m-ZrO2 (001) slab in vacuum (P21/c, 6 cation layers), each face with 1 extra O in peroxide form per 27 Å² surface cell by r²SCAN+rVV10 (remark: not checked against measurements) => mean cation Bader charge in cation layer 1 (counted from the surface, mean of both faces) 2.62 e, mean cation Bader charge in cation layer 2 (counted from the surface, mean of both faces) 2.67 e, mean cation Bader charge in cation layer 3 (counted from the surface, mean of both faces) 2.67 e